Computed values

1. Rh2B (Pnnm), (001) surface, 7.9 Å film: rev-vdW-DF2 (remark: doubtful: it includes the strain energy of another functional's geometry) surface energy 2.84 J/m2
2. Fe-Co-Sn compound FeCoSn4 (I422), (100) face, 12.6 Å thick: r2SCAN (remark: doubtful) surface energy 0.74 J/m2
3. Y-Pt-Pd-Sn compound Y3PtPd2Sn3 (P-62m), (10-10) face, 19.3 Å thick: PBEsol surface energy 1.43 J/m2
4. strontium lead selenide Sr4PbSe5 (I4/m), (100) face, 9.8 Å thick: HSE06 surface energy 0.46 J/m2
5. Sc8C2O (C2/m), (110) face, 16.8 Å thick: r2SCAN surface energy 1.46 J/m2
6. Ag-Cu compound Ag3Cu7 (P4/mmm), (110) face, 4.0 Å thick: HSE12s (remark: doubtful: it includes the strain energy of another functional's geometry) surface energy 1.03 J/m2
7. HfZr4Zn (P4/mmm), (110) surface, 6.6 Å film: optB88-vdW (remark: doubtful: it includes the strain energy of another functional's geometry) surface energy 1.62 J/m2
8. nickel tin arsenide Ni2SnAs (Pmmn), (001) face, 6.5 Å thick: PBEsol surface energy 1.14 J/m2
9. GaInAsSb (P4mm), (110) face, 10.8 Å thick: LDA surface energy 0.32 J/m2
10. strontium ruthenium germanide SrRuGe3 (I4mm), (100) face, 13.3 Å thick: WC (remark: doubtful: it includes the strain energy of another functional's geometry) surface energy 1.01 J/m2
11. Ni-Cu-Al compound Ni3CuAl2 (Cmmm), (100) face, 6.9 Å thick: PBEsol surface energy 2.33 J/m2
12. MgLaPt (P4/nmm), (100) surface, 10.5 Å film: MACE-MPA-0 (machine-learned potential) surface energy 0.82 J/m2
13. strontium scandium bismuth oxide Sr2ScBiO6 (P21/c), (010) face, 8.7 Å thick: r2SCAN surface energy 1.28 J/m2
14. Bi2Se3 (R-3c), (0001) surface, 9.7 Å film: PBEsol surface energy 0.35 J/m2
15. Co-Pt-Ni compound Co3Pt2Ni4 (C2/m), (100) face, 11.4 Å thick: PBEsol surface energy 2.63 J/m2
16. LaRh2Zn5 (Immm), (010) surface, 7.5 Å film: r2SCAN surface energy 1.11 J/m2